| compound | symmetry | case | theory | result |
|---|---|---|---|---|
| GdRu2 | Fd-3m | on the lattice of GdFe2 | GGA-PBEsol | N(E) within ~0.2 eV of EF 1.021 states/eV per atom; largest local magnetic moment (spin contribution) 6.941 μ_B |
| Ti3Mo | Immm | - | MS0 | N(E) within ~0.2 eV of EF 1.224 states/eV per atom; ⟨vF⟩ 2.847 10⁵ m/s |